{"formula": "IrO2", "sg": "Pa-3", "case": "Pd substituting for Ir, 1 in 16", "xc": "hybrid DFT (HSE06)", "D(E) averaged from about 0.4 eV below to about 0.4 eV above EF [states/eV per atom]": 0.484}
{"formula": "zirconium palladium antimonide (ZrPd₂Sb)", "sg": "P6₃/mmc, hexagonal", "xc": "HISS", "D(E) averaged from about 0.4 eV below to about 0.4 eV above EF [states/eV per atom]": 0.409}
{"formula": "Ba₅Ge₂Bi", "sg": "I4/mcm, tetragonal", "case": "neutral barium vacancy (VBa) (8-fold site), 32-atom cell", "xc": "DFT (r2SCAN)", "D(E) averaged from about 0.4 eV below to about 0.4 eV above EF [states/eV per atom]": 0.403}
{"formula": "HfGa2-type TiAl₂", "case": "vanadium substituting for titanium, 1 in 8", "xc": "DFT-LDA", "D(E) averaged from about 0.4 eV below to about 0.4 eV above EF [states/eV per atom]": 0.510}